Simulation summary

Within DFT (r2SCAN), MgNa₂SiO₄ [Pc] is found to have a percent change of axes for 1 percent of volume (a) of 0.43, a percent change of axes for 1 percent of volume (b) of 0.40 and a percent change of axes for 1 percent of volume (c) of 0.26.
Sc5Sb4S [I4/mmm] was studied in DFT (r2SCAN), where its percent change of axes for 1 percent of volume (a) equals 0.33 and its percent change of axes for 1 percent of volume (c) equals 0.33.
Within DFT (r2SCAN), RhCaO₃ [Cmcm] is found to have a percent change of axes for 1 percent of volume (a) of 0.27, a percent change of axes for 1 percent of volume (b) of 0.49 and a percent change of axes for 1 percent of volume (c) of 0.25.
Within DFT (r2SCAN), Zr₅C₄N [R3̄m] is found to have a percent change of axes for 1 percent of volume (a) of 0.33 and a percent change of axes for 1 percent of volume (c) of 0.33.
Within DFT (r2SCAN), HgMgO₂ [R3̄m] is found to have a percent change of axes for 1 percent of volume (a) of 0.45 and a percent change of axes for 1 percent of volume (c) of 0.11.
Within DFT (r2SCAN), AgCu₃ [P4/nmm] is found to have a percent change of axes for 1 percent of volume (a) of 0.26 and a percent change of axes for 1 percent of volume (c) of 0.49.
Within DFT (r2SCAN), BaBi₆O₂₀P₄ [P1̄] is found to have a percent change of axes for 1 percent of volume (a) of 0.32, a percent change of axes for 1 percent of volume (b) of 0.36 and a percent change of axes for 1 percent of volume (c) of 0.33.
CuSeO4·H2O [P-1] was studied in DFT (r2SCAN), where its percent change of axes for 1 percent of volume (a) equals 0.23, its percent change of axes for 1 percent of volume (b) equals 0.27 and its percent change of axes for 1 percent of volume (c) equals 0.36.
tapiolite iron(II) tantalate was studied in r2SCAN+U, where its percent change of axes for 1 percent of volume (a) equals 0.38 and its percent change of axes for 1 percent of volume (c) equals 0.25.
Within r2SCAN+U, W₂Gd₂O₇ [I4₁/a] is found to have a percent change of axes for 1 percent of volume (a) of 0.33 and a percent change of axes for 1 percent of volume (c) of 0.34.
Zr₂LaF₁₁ [Ibam] was studied in DFT (r2SCAN), where its percent change of axes for 1 percent of volume (a) equals 0.20, its percent change of axes for 1 percent of volume (b) equals 0.16 and its percent change of axes for 1 percent of volume (c) equals 0.64.
SnZnBa [P6₃/mmc] was studied in DFT (r2SCAN), where its percent change of axes for 1 percent of volume (a) equals 0.26 and its percent change of axes for 1 percent of volume (c) equals 0.48.
SnB₅O₇F₃ [Cmc2₁] was studied in DFT (r2SCAN), where its percent change of axes for 1 percent of volume (a) equals 0.11, its percent change of axes for 1 percent of volume (b) equals 0.44 and its percent change of axes for 1 percent of volume (c) equals 0.44.
Within DFT (r2SCAN), Sn₇TiO₁₆ [Immm] is found to have a percent change of axes for 1 percent of volume (a) of 0.40, a percent change of axes for 1 percent of volume (b) of 0.41 and a percent change of axes for 1 percent of volume (c) of 0.18.
Within DFT (r2SCAN), Cu₂LaO₄ [C2/c] is found to have a percent change of axes for 1 percent of volume (a) of 0.43, a percent change of axes for 1 percent of volume (b) of 0.14 and a percent change of axes for 1 percent of volume (c) of 0.40.
Within DFT (r2SCAN), Sr₂MgB₂O₆ [C2/m] is found to have a percent change of axes for 1 percent of volume (a) of 0.24, a percent change of axes for 1 percent of volume (b) of 0.19 and a percent change of axes for 1 percent of volume (c) of 0.55.
Y5NiPb3 [P63/mcm] was studied in DFT (r2SCAN), where its percent change of axes for 1 percent of volume (a) equals 0.25 and its percent change of axes for 1 percent of volume (c) equals 0.50.
Gd₄Ba₃O₉ [R32] was studied in DFT (r2SCAN), where its percent change of axes for 1 percent of volume (a) equals 0.32 and its percent change of axes for 1 percent of volume (c) equals 0.35.
alpha-iron(III) oxide [R3̄c] was studied in r2SCAN+U, where its percent change of axes for 1 percent of volume (a) equals 0.30 and its percent change of axes for 1 percent of volume (c) equals 0.41.
Ba₃CoNb₂O₉ (barium cobalt niobate) [P3̄m1] was studied in r2SCAN+U, where its percent change of axes for 1 percent of volume (a) equals 0.34 and its percent change of axes for 1 percent of volume (c) equals 0.32.
Within r2SCAN+rVV10, CdI2-type MgI2 [P-3m1] is found to have a percent change of axes for 1 percent of volume (a) of 0.18 and a percent change of axes for 1 percent of volume (c) of 0.63.
Within DFT (r2SCAN), Tl₂SeO₄ (thallium(I) selenate) [Pnma] is found to have a percent change of axes for 1 percent of volume (a) of 0.35, a percent change of axes for 1 percent of volume (b) of 0.04 and a percent change of axes for 1 percent of volume (c) of 0.60.
rhombohedral lanthanum orthoferrite was studied in r2SCAN+U, where its percent change of axes for 1 percent of volume (a) equals 0.31 and its percent change of axes for 1 percent of volume (c) equals 0.39.
LaPS₄ [I4₁/acd] was studied in r2SCAN+rVV10, where its percent change of axes for 1 percent of volume (a) equals 0.40 and its percent change of axes for 1 percent of volume (c) equals 0.21.